First-principles data

crystal  case  theory  remark  calculated mean energy of the lowest Bi p level in the gap (above the valence band edge) [eV]  calculated bottom of the lowest Bi p level in the gap (above the valence band edge) [eV]  calculated top of the lowest Bi p level in the gap (above the valence band edge) [eV]  filling of the lowest Bi p level in the gap [%]  share on Bi of the lowest Bi p level in the gap [%]
bismuth-doped 4H-SiC (P6_3mc) with [Bi_C] = 7.6×10²⁰ cm⁻³ (1.56% of that sublattice)  neutral dopants periodically arranged on hexagonal sites (4 Si neighbors, symmetry 3m), undoped lattice constants from r2SCAN, SOC omitted  HSE06 on r2SCAN geometries  not checked against measurements; another form is close in energy, and other methods may prefer it; the valence band edge is ill-defined  0.020  -0.050  0.11  100  29